Computed values

| Crystal | Space group | Case | Theory | Remark | Result |
|---|---|---|---|---|---|
| HfCoSi | Pnma | (010) surface, 9.5 Å film | r²SCAN+rVV10 | - | DOS within ~0.2 eV of E_F 0.732 states/eV per atom |
| CaBi | P4/mmm | neutral C interstitial, 32-atom cell, Bi-rich | HSE06 | doubtful: it includes the strain energy of another functional's geometry | formation energy E_f 3.05 eV |
| MnAl2Ge | - | (001) film, about 8 Å thick (on the ordered crystal's own axes) | r2SCAN | - | DOS within ~0.2 eV of E_F 0.263 states/eV per atom; maximum atom-resolved spin moment 1.169 Bohr magnetons |
| Sr2Ni3 | Cmce | - | HSE06 | doubtful: it includes the strain energy of another functional's geometry | ΔE_f 0.07 eV per atom |
| Sr2GeF8 | C2/m | - | HSE06+BSE | - | lowest direct exciton binding energy 1.926 eV; lowest optically allowed excitonic transition energy 6.202 eV; 589 nm refractive index with excitonic contributions included 1.494 |
| IrCoNiAl3 | Amm2 | - | PBEsol | - | ΔE_f -0.71 eV per atom |
| CuZnAs | F-43m, #216 | (110)-oriented surface, 4.1 Å thin film | PET-OMAD-S (machine-learned potential) | - | E_surf 0.61 J m⁻² |
| ZrNiBi | F-43m, #216 | - | r²SCAN+rVV10 | - | DOS within ~0.4 eV of E_F 0.671 states/eV per atom |
| Mg2Cd5Se2Te5 | Cm, #8 | neutral Se vacancy (V_Se) (next to 1 Cd and 3 Mg), 42 atoms per supercell | HSE06 | - | calculated width of the largest electronic gap close to E_F 1.677 eV; calculated HOMO-LUMO energy gap ΔE_HL 1.677 eV |
| trirutile zinc tantalate | - | Ni dopant on a Zn site (Ni_Zn), 1 out of 4 | vdW-DF-C09 | doubtful: it includes the strain energy of another functional's geometry | substitution energy 1.93 eV |
| bismuth niobate | Cmc21, #36 | (110)-oriented surface, 7.6 Å thin film | PBEsol | - | CBM depth below vacuum 4.30 eV |
| AuGa5Te8 | C2, #5 | neutral Ga vacancy (V_Ga) (site 4 of 4), 56 atoms per supercell | r2SCAN | - | mean radial shift ⟨Δr⟩ of the defect's first neighbours (negative if inward) -0.373 Å; largest atomic shift in the host crystal 0.949 Å |
| LaYGeSe | R3m, #160 | - | PET-MAD-S 1.6 (machine-learned potential) | - | mean atomic volume 27.6 Å3/atom |
| Hf2Zr3N4 | P-3m1 | (10-11) surface, 5.4 Å film | r²SCAN+SOC | doubtful: it includes the strain energy of another functional's geometry | E_surf 2.23 J m⁻² |
| In5Al2P7 | P1 | Zn substituting for In (site 2 of 5), 1 in 10 | PBEsol | - | calculated width of the largest electronic gap close to E_F 1.201 eV; calculated HOMO-LUMO energy gap ΔE_HL 0.000 eV |
| Cs4RhO4 | I4/m, #87 | (100)-oriented surface, 17.2 Å thin film | SCAN+rVV10 | not the ground state | CBM depth below vacuum 0.98 eV |
| TaIrCoAl | P4mm, #99 | Ti dopant on a Ta site (Ti_Ta), 1 out of 8 | TM | doubtful: it includes the strain energy of another functional's geometry | substitution energy -0.24 eV |
| Hf2WTiO8 | Cmm2 | (100) surface, 10.0 Å film | HISS | doubtful: it includes the strain energy of another functional's geometry | E_surf 1.11 J m⁻² |
| AsSeCl | - | neutral Se-on-Cl antisite (Se_Cl) in a sheet, 36 atoms per supercell | WC | doubtful | vacuum work function 5.76 eV |
| TiMo2Si2Ge4 | C2, #5 | - | LDA | - | calculated band gap 0.00 eV |
| Y2PtIn | - | (110)-oriented slab, ~10 Å thick, indexed on the ordered crystal's axes, outermost In replaced by Cd | PBEsol | - | mean NN distance 2.920 Å; distance between the outermost atomic planes 7.554 Å; distance from a substituted site to the nearest host atom in the film 3.164 Å |
| SrLa3Li2 | P4/mmm, #123 | - | PBEsol | - | mean atomic volume 32.1 Å3/atom |
| Sr3In7Ga4 | P-1, #2 | neutral Sr-on-In antisite (Sr_In) (5-fold site), 28 atoms per supercell | r2SCAN | doubtful: a reported test of magnetic order or of stability may not show what is said of it | largest atomic shift in the host crystal 2.074 Å |
| Mg2Y2Cu | Ibam, #72 | (100)-oriented surface, 6.4 Å thin film | r2SCAN | - | DOS within ~0.2 eV of E_F 0.768 states/eV per atom |